Computed values

compound	space group	system	method	work function [eV]
CoAl6	I4/mmm	(100) surface, 5.6 Å film	optB88-vdW	4.05
ordered Hf0.5Ti0.5Ge0.5Si1.5	-	(100) slab, with a thickness of about 9 Å, orientation given in the ordered crystal's own axes	GGA-PBE	4.09